Computed values

| formula | symmetry | system | method | remark | result |
|---|---|---|---|---|---|
| LiNbO2 | P63/mmc | Ir substituting for Li, 5.56% Ir | TM | - | total magnetization of the cell 1.999 μ_B; largest on-site spin moment 1.499 μ_B |
| AgCu$_{7}$ | - | (100) thin film, ca. 7 Å thick, outermost silver exchanged for rhodium | DFT (PBEsol) | - | calculated band gap 0.00 eV |
| Mg$_{3}$MnN$_{3}$ | P3, #143 | - | LDA+U | - | largest on-site spin moment 2.094 μ_B |
| PdNi$_{2}$P | Cmcm, #63 | (010) face, slab thickness = 8.3 Å | MVS | - | electronic DOS in a window of about ±0.2 eV centered on the Fermi energy 0.594 states/eV per atom |
| MgSnO2 | Ama2 | (100) surface, 14.5 Å film | HSE06 hybrid DFT | - | calculated lowest direct bandgap 3.059 eV |
| Ti$_{5}$Ru$_{4}$Zn | P4/mmm, #123 | (101) face, slab thickness = 9.0 Å | DFT (PBEsol) | - | E$_{surf}$ 2.96 J m⁻² |
| Cs$_{2}$RuO$_{2}$Cl$_{4}$ | I4/mmm, #139 | (100) face, slab thickness = 7.2 Å | r2SCAN meta-GGA | - | ionisation energy 6.66 eV |
| Ta2Mo | I4/mmm | (110) surface, 9.1 Å film | HSE06 hybrid DFT | - | electronic DOS in a window of about ±0.2 eV centered on the Fermi energy 0.560 states/eV per atom |
| AgInS$_{2}$ | Pmn2$_{1}$, #31 | (100) face, slab thickness = 10.3 Å | r2SCAN+D4 | - | E$_{surf}$ 0.41 J m⁻² |
| Ti4Cu2O | Fd-3m | Zr substituting for Ti (6-fold site), 1 in 16 | DFT (PBEsol) | - | substitution energy E$_{sub}$ 0.47 eV |
| MnP-type WP | - | (110) face, slab thickness = 5.6 Å | r2SCAN meta-GGA | - | nearest-neighbor distance averaged over all atoms 2.374 Å; geometric slab thickness excluding atomic radii 5.481 Å; minimum nearest-neighbour distance 2.304 Å |
| Ba2Mg2SiGe | Pmc21 | - | revM06 | - | calculated band gap 1.40 eV |
| AuSnAs | - | (11-20) thin film, thickness t ≈ 8 Å (ordered-cell indices) | DFT (PBEsol) | - | electronic DOS in a window of about ±0.2 eV centered on the Fermi energy 0.458 states/eV per atom |
| CdGaSbTe | R3m, #160 | (11-20) face, slab thickness = 8.8 Å | PET-OMAD-S (machine-learned potential) | - | E$_{surf}$ 0.35 J m⁻² |
| Ba$_{5}$Ga | P4/mmm, #123 | Sr incorporated on the Ba sublattice (site 2 of 3), 1 out of 20 | r2SCAN meta-GGA | - | electronic DOS in a window of about ±0.4 eV centered on the Fermi energy 1.335 states/eV per atom |
| Ti$_{2}$WRu | P4/mmm, #123 | (110) face, slab thickness = 6.5 Å | r2SCAN+SOC | - | electronic DOS in a window of about ±0.2 eV centered on the Fermi energy 1.346 states/eV per atom |
| B2 FeAl | - | Cu incorporated on the Al sublattice, 1 out of 16 | r2SCAN meta-GGA | doubtful | electronic DOS in a window of about ±0.4 eV centered on the Fermi energy 0.662 states/eV per atom; spin polarization near the Fermi level -41.44 %; total magnetization of the cell 12.25 μ_B; largest on-site spin moment 2.312 μ_B |
| SrMg$_{2}$CrN$_{4}$ | Pmn2$_{1}$, #31 | O incorporated on the N sublattice (site 1 of 3), 1 out of 16 | r2SCAN+rVV10 | - | substitution energy E$_{sub}$ -2.83 eV |
| MnRh$_{3}$Pt | P2$_{1}$/m, #11 | - | r2SCAN meta-GGA | not the ground state | magnetization M 0.58 μB per atom |
| TiMnFeAl | F-43m, #216 | - | PBEsol+DMFT | - | largest screened d-shell local moment in the paramagnetic phase 1.655 μ_B; largest instantaneous d-shell magnetic moment 2.388 μ_B; effective mass enhancement 2.548 |
| Pt2SeS | P4/mmm | - | SevenNet-l3i5 (machine-learned potential) | - | average volume per atom 17.6 Å^3/atom |
| CrAu8 | I4/mmm | (100) surface, 8.6 Å film | r2SCAN meta-GGA | - | nearest-neighbor distance averaged over all atoms 2.796 Å; geometric slab thickness excluding atomic radii 7.216 Å; minimum nearest-neighbour distance 2.748 Å |
| CaLaPdAu | F-43m | (110) surface, 12.7 Å film | rMS-RPBEl | - | E$_{vac}$ − E$_{F}$ 2.50 eV |
| HfZrCN | P3m1, #156 | (11-20) face, slab thickness = 4.8 Å | r2SCAN+SOC | - | calculated band gap 0.00 eV |